| Formula | Symmetry | Method | Remark | Result |
|---|---|---|---|---|
| BaSrMgSb₂ | #36 | r2SCAN + spin-orbit coupling | The undoped crystal's own electrons and holes change the coefficient by 10 μV/K or more up to 10¹⁸ per cm³ at 900 K, and the second set's often at heavier doping and lower temperature too. Those values hang on the gap, and on giving electrons and holes the same relaxation time. r2SCAN usually makes a gap too narrow. HSE06 gives these bands a gap of 0.87 eV | 600 K conductivity-to-relaxation-time ratio (undoped) 0.0028 ×10¹⁸ per Ω m s; 900 K conductivity-to-relaxation-time ratio (undoped) 0.055 ×10¹⁸ per Ω m s |
| Mg6Ni16As7 | Fm-3m | r²SCAN | - | vibrational free energy at 50 K 34 meV/atom; vibrational free energy at 100 K 31 meV/atom; vibrational free energy at 200 K 15 meV/atom; vibrational free energy at 298 K -12 meV/atom; vibrational free energy at 600 K -138 meV/atom; vibrational free energy at 1000 K -363 meV/atom |